compound & space group & functional & magnetization M [Bohr magnetons per atom] \\
\hline
InGa3N4 & Cm & HSE06 & 0.00 \\